First-principles data

Task: estimate the r²SCAN result for MnRu3As8 (manganese ruthenium arsenide) (#10).
Answer: calculated bandgap energy 0.00 eV

Q: What does r²SCAN give for intermetallic TiMo4Ga2 (#10)?
A: The calculated bandgap energy is 0.00 eV.

Q: What does r²SCAN give for O'-form phosphorus pentoxide?
A: The calculated bandgap energy is 6.12 eV.
As measured, P2O5 (amorphous) has an optical gap of 8.6 eV (UV absorption edge).

Q: What does HSE give for In5GaAl6O18 (P-31m)?
A: The calculated bandgap energy is 4.21 eV.

Task: estimate the HSE result for Ba2Fe3O7 (barium iron oxide) (#82).
Answer: calculated bandgap energy 3.57 eV

Q: What does HSE give for intermetallic Th3Ni3Bi4 (#220)?
A: The calculated bandgap energy is 0.99 eV.

Q: What does r²SCAN give for SrMgMo2N4 (P-3m1)?
A: The calculated bandgap energy is 0.30 eV.

Q: What does r2SCAN+rVV10 give for defect zinc-blende Si3P4?
A: The calculated bandgap energy is 0.55 eV.

Q: What does HSE give for TlFeTe2 (thallium iron telluride) (#43)?
A: The calculated bandgap energy is 1.28 eV.
Experiment gives TlFeTe2 (phase not stated) a band gap of 0.42 eV (electrical conductivity vs temperature).

Q: What does r2SCAN+rVV10 give for Si3BP5 (#194)?
A: The calculated bandgap energy is 0.00 eV.

Q: What does HSE give for Ba6Bi2O11 (barium bismuth oxide) (#1)?
A: The calculated bandgap energy is 2.92 eV.

Task: estimate the r2SCAN+U result for BiMnTeO6 (#14).
Answer: calculated bandgap energy 1.56 eV

Task: estimate the r2SCAN+U result for SrZnNiO3 (strontium zinc nickel oxide) (#11).
Answer: calculated bandgap energy 2.24 eV

Task: estimate the r²SCAN result for TiGa3Si2 (titanium gallium silicide) (#25).
Answer: calculated bandgap energy 0.00 eV

Q: What does HSE give for K3Mn5Al2Ge2O18 (P1)?
A: The calculated bandgap energy is 2.54 eV.

Task: estimate the r2SCAN+U+rVV10 result for Bi2CoSnO6 (P21).
Answer: calculated bandgap energy 3.03 eV